Simulation summary

PaRbAs2 (R-3m, #166) / r2SCAN+rVV10 / Vzz(As): 4.48 ×10²¹ V/m² / As-site field-gradient asymmetry parameter: 0.00 / magnitude of the As quadrupole coupling constant: 33.7 MHz / highest nuclear quadrupole resonance frequency of arsenic: 16.8 MHz